Task: estimate the r2SCAN result for TaMnCo$_2$ (Fm$\bar{3}$m).
Answer: D$_{calc}$ 11.17 g cm⁻³, energy relative to competing phases -88 meV/atom, E$_{coh}$ per atom 5.42 eV atom⁻¹ and D(E$_F$) 0.49 per eV per atom

Q: What does r2SCAN+rVV10 give for Zn$_2$Al (P$\bar{3}$m1)?
A: The D$_{calc}$ is 5.92 g cm⁻³, the energy relative to competing phases is 26 meV/atom, the E$_{coh}$ per atom is 2.34 eV atom⁻¹ and the D(E$_F$) is 0.23 per eV per atom.

Q: What does r2SCAN give for Rb$_3$Sc$_2$AlF$_{12}$ (P$\bar{1}$)?
A: The D$_{calc}$ is 3.32 g cm⁻³, the energy relative to competing phases is 13 meV/atom and the E$_{coh}$ per atom is 5.15 eV atom⁻¹.

Q: What does revTPSS give for WMoGa$_2$B$_2$ (Pmmn)?
A: The D$_{calc}$ is 10.62 g cm⁻³ and the D(E$_F$) is 0.21 per eV per atom.

Q: What does r2SCAN give for Rh$_7$Au$_5$Be$_{10}$ (R$\bar{3}$m)?
A: The D$_{calc}$ is 11.34 g cm⁻³, the energy relative to competing phases is 74 meV/atom, the E$_{coh}$ per atom is 4.69 eV atom⁻¹ and the D(E$_F$) is 0.36 per eV per atom.

Task: estimate the r2SCAN result for Zn3Ta6N4 (R-3m).
Answer: D$_{calc}$ 13.21 g cm⁻³, energy relative to competing phases 193 meV/atom, E$_{coh}$ per atom 6.21 eV atom⁻¹ and D(E$_F$) 0.62 per eV per atom

Task: estimate the PBEsol result for Zr4Ni3Ge (Pm).
Answer: D$_{calc}$ 7.55 g cm⁻³, energy relative to competing phases 71 meV/atom and D(E$_F$) 1.28 per eV per atom

Task: estimate the r2SCAN result for TaMnCoAl (F$\bar{4}$3m).
Answer: D$_{calc}$ 10.42 g cm⁻³, energy relative to competing phases 59 meV/atom and E$_{coh}$ per atom 5.19 eV atom⁻¹

Task: estimate the r2SCAN result for La$_3$Pt$_2$ (R$\bar{3}$).
Answer: D$_{calc}$ 9.58 g cm⁻³, energy relative to competing phases 11 meV/atom, E$_{coh}$ per atom 5.68 eV atom⁻¹ and D(E$_F$) 0.89 per eV per atom

Q: What does r2SCAN+rVV10 give for BiNb$_{18}$Sb$_{10}$Te$_{31}$ (P3m1)?
A: The D$_{calc}$ is 8.12 g cm⁻³, the energy relative to competing phases is 12 meV/atom, the E$_{coh}$ per atom is 4.32 eV atom⁻¹ and the D(E$_F$) is 0.12 per eV per atom.

Q: What does r2SCAN+rVV10 give for Sc$_3$HfC$_3$ (I4$_1$32)?
A: The D$_{calc}$ is 5.63 g cm⁻³, the energy relative to competing phases is 27 meV/atom, the E$_{coh}$ per atom is 6.82 eV atom⁻¹ and the D(E$_F$) is 0.06 per eV per atom.

Task: estimate the r2SCAN result for Ni$_2$CuAl$_5$ (R$\bar{3}$m).
Answer: D$_{calc}$ 4.56 g cm⁻³, energy relative to competing phases 22 meV/atom, E$_{coh}$ per atom 4.36 eV atom⁻¹ and D(E$_F$) 0.26 per eV per atom

Task: estimate the r2SCAN result for La$_2$BN$_3$ (Cmcm).
Answer: D$_{calc}$ 6.39 g cm⁻³, energy relative to competing phases 86 meV/atom and E$_{coh}$ per atom 6.22 eV atom⁻¹

Q: What does r2SCAN+rVV10 give for NaZr$_2$BTe$_2$ (P$\bar{3}$m1)?
A: The D$_{calc}$ is 5.88 g cm⁻³, the E$_{coh}$ per atom is 5.00 eV atom⁻¹ and the D(E$_F$) is 0.268 per eV per atom.

Task: estimate the r2SCAN result for Y$_3$Pt$_8$Ga$_3$ (Pm$\bar{3}$m).
Answer: D$_{calc}$ 12.70 g cm⁻³, energy relative to competing phases 276 meV/atom, E$_{coh}$ per atom 5.54 eV atom⁻¹ and D(E$_F$) 0.50 per eV per atom

Q: What does r2SCAN+rVV10 give for CsNb$_3$O$_6$ (Cm)?
A: The D$_{calc}$ is 4.85 g cm⁻³, the energy relative to competing phases is 136 meV/atom and the E$_{coh}$ per atom is 6.39 eV atom⁻¹.